[DD-RSH-CAM] rhombohedral KSbP2O8 (R-3, No. 148): calculated widest gap near the Fermi level = 8.078 eV, calculated gap between filled and empty levels = 8.078 eV
[HSE06 hybrid DFT] Ga3Al5As4Sb4 (P1), Si substituting for Al (site 1 of 5), 1 in 10: calculated widest gap near the Fermi level = 0.574 eV, calculated gap between filled and empty levels = 0.000 eV
[HSE06 hybrid DFT] tetragonal PtZnC4N4 (P42/mcm, No. 132), point defect P_C, 1 in 16: calculated widest gap near the Fermi level = 3.297 eV, calculated gap between filled and empty levels = 1.459 eV, net spin moment of the cell = 1 μB, largest spin moment on one atom = 0.204 μB
[HSE06 hybrid DFT] tetragonal KNaMg2P2 (P4mm, No. 99): calculated widest gap near the Fermi level = 2.196 eV, calculated gap between filled and empty levels = 2.196 eV
[HSE06 hybrid DFT] monoclinic Ga5AlNP5 (Pm, No. 6): calculated widest gap near the Fermi level = 1.055 eV, calculated gap between filled and empty levels = 1.055 eV
[B3LYP] InVO4-III, point defect Al_V, 1 in 6: calculated widest gap near the Fermi level = 2.561 eV, calculated gap between filled and empty levels = 2.561 eV, net spin moment of the cell = 2 μB, largest spin moment on one atom = 0.776 μB
[HSE12] monoclinic Cs2Li3I5 (C2/m, No. 12), point defect Te_I (3-fold site), 10% Te: calculated widest gap near the Fermi level = 2.663 eV, calculated gap between filled and empty levels = 1.949 eV, net spin moment of the cell = 1 μB, largest spin moment on one atom = 0.579 μB
[HSE06 hybrid DFT] monoclinic Mg2SnZnO4 (Pm, No. 6), neutral point defect Zn_Mg (site 1 of 2), 32-atom cell: calculated widest gap near the Fermi level = 2.103 eV, calculated gap between filled and empty levels = 2.103 eV
[DD-r2SCANH] davemaoite (CaSiO3) (Pm-3m, No. 221), point defect Au_Ca, 1 in 8 (remark: doubtful: the cell's symmetry or starting geometry may have kept it from a lower structure): calculated widest gap near the Fermi level = 4.123 eV, calculated gap between filled and empty levels = 1.539 eV
[r2SCAN+D3(BJ)] rhombohedral VTe2H (R3m, No. 160), point defect Ti_V, 1 in 13: calculated widest gap near the Fermi level = 0.841 eV, calculated gap between filled and empty levels = 0.000 eV
[r2SCAN meta-GGA] hexagonal perovskite Ba5Nb4O15, point defect Ga_Nb (3-fold site), 1 in 4: calculated widest gap near the Fermi level = 1.802 eV, calculated gap between filled and empty levels = 0.473 eV [observed: undoped Ba5Nb4O15 (layered perovskite, P-3m1): band gap 3.85 eV]
[evGW0@r2SCAN] tetragonal rutile SnO2, point defect Pd_Sn, 1 in 8: calculated widest gap near the Fermi level = 3.263 eV, calculated gap between filled and empty levels = 3.263 eV [observed: undoped SnO2 (rutile, P42/mnm): band gap 3.6 eV (direct, low temperature)]
[PBE0] MnBiS2Br (C2/m), neutral Mn vacancy (next to 4 Br and 2 S), 30-atom cell (remark: not the ground state): calculated widest gap near the Fermi level = 1.214 eV, calculated gap between filled and empty levels = 0.000 eV, net spin moment of the cell = 23 μB, largest spin moment on one atom = 4.471 μB
[DD-PBE0] H2ZnSO5 (C2/c): calculated widest gap near the Fermi level = 8.773 eV, calculated gap between filled and empty levels = 8.773 eV
[BEEF-vdW] monoclinic Ga6PAs2Sb3 (Cm, No. 8), neutral point defect Va_Sb (site 2 of 3), 36-atom cell: calculated widest gap near the Fermi level = 0.253 eV, calculated gap between filled and empty levels = 0.000 eV
[AM05] monoclinic RbNaCuAs (P21/m, No. 11), neutral point defect Cu_As, 32-atom cell (remark: doubtful): calculated widest gap near the Fermi level = 0.246 eV
[LAK] orthorhombic Al4GeSiO10 (Amm2, No. 38), neutral point defect Va_O (site 1 of 6), 48-atom cell: calculated widest gap near the Fermi level = 3.596 eV, calculated gap between filled and empty levels = 3.596 eV
[HSE06 hybrid DFT] orthorhombic Pb4SnS3Se2 (Imm2, No. 44), point defect Ge_Pb (site 4 of 4), 1 in 12 (remark: doubtful: the cells may differ in a second way, such as a distortion that only some of them made, so their differences needn't come from the stated change): calculated widest gap near the Fermi level = 0.641 eV, calculated gap between filled and empty levels = 0.641 eV
[r2SCAN50] monoclinic CaPS3 (P21/c, No. 14), point defect Ge_P, 1 in 8 (remark: doubtful): calculated widest gap near the Fermi level = 3.486 eV
[rev-vdW-DF2] rhombohedral Te4O9 (R-3, No. 148), point defect Ti_Te (6-fold site), 1 in 8: calculated widest gap near the Fermi level = 2.149 eV, calculated gap between filled and empty levels = 0.000 eV
[HISS] Pt4S3Se5, Bi substituting for Pt (site 4 of 4) in a sheet, 8.33% Bi (remark: doubtful): calculated widest gap near the Fermi level = 0.845 eV
[r2SCAN+D3(BJ)-ATM] rhombohedral Cd2Zn5S5Se2 (R3m, No. 160), neutral point defect Va_Zn (site 1 of 5), 42-atom cell (remark: doubtful: the moment doesn't fit the electron count, so bands are partly filled on this k-mesh): calculated widest gap near the Fermi level = 1.688 eV, calculated gap between filled and empty levels = 0.000 eV
[HSE06 hybrid DFT] trigonal K2AgCoH6 (P-3m1, No. 164), neutral point defect Ag_K, 30-atom cell: calculated widest gap near the Fermi level = 3.098 eV, calculated gap between filled and empty levels = 3.098 eV
[HISS+SOC] HfZrS2Se2, sheet: calculated widest gap near the Fermi level = 1.776 eV, calculated gap between filled and empty levels = 1.776 eV
[HISS] tetragonal Sc3Ga3Al2N8 (P-4, No. 81): calculated widest gap near the Fermi level = 4.666 eV, calculated gap between filled and empty levels = 4.666 eV
[r2SCAN meta-GGA] SnSi7 (P2/m): calculated widest gap near the Fermi level = 0.448 eV, calculated gap between filled and empty levels = 0.448 eV
[HSE06 hybrid DFT] Li4Ca2MgSi2N6 (C2/m), As substituting for N (7-fold site), 5.56% As: calculated widest gap near the Fermi level = 3.893 eV, calculated gap between filled and empty levels = 3.893 eV
[HSE06 hybrid DFT] trigonal MgCd3S4 (P3m1, No. 156), point defect Zn_Cd (site 1 of 3), 1 in 12: calculated widest gap near the Fermi level = 2.582 eV, calculated gap between filled and empty levels = 2.582 eV
[HSE06 hybrid DFT] monoclinic Ga6AlAs7 (C2, No. 5), neutral point defect F_i, 56-atom cell: calculated widest gap near the Fermi level = 1.517 eV, calculated gap between filled and empty levels = 0.000 eV
[r2SCAN0] double perovskite Sc2MnNiO6 (remark: not the ground state): calculated widest gap near the Fermi level = 4.155 eV, calculated gap between filled and empty levels = 4.155 eV, largest spin moment on one atom = 2.839 μB
[TPSSh] rhombohedral Zn7S5SeTe (R3m, No. 160): calculated widest gap near the Fermi level = 1.049 eV, calculated gap between filled and empty levels = 1.049 eV
[HSE06 hybrid DFT] Zn4STe3 (P1): calculated widest gap near the Fermi level = 1.707 eV, calculated gap between filled and empty levels = 1.707 eV